the gas-phase dissociation GaMe2(CH2tBu) → GaMe(CH2tBu) + CH3
functional: ωB97M-V//ωB97X-D3(BJ)
remark: not checked against measurements
bond strength (BDE, 0 K): 3.22 eV

splitting of a free CHF2Cl molecule into neutral CF2Cl and H fragments
functional: PBE0-D3(BJ)//ωB97X-D3(BJ)
remark: not checked against measurements
bond strength (BDE, 0 K): 4.11 eV

the gas-phase dissociation Zn(iPr) → Zn + iPr
functional: CCSD(T)//ωB97X-D3(BJ)
remark: not checked against measurements
bond strength (BDE, 0 K): 0.42 eV

gas-phase dissociation NbMe → Nb + CH3
functional: PBE0-D3(BJ)//ωB97X-D3(BJ)
remark: not checked against measurements
bond strength (BDE, 0 K): 2.47 eV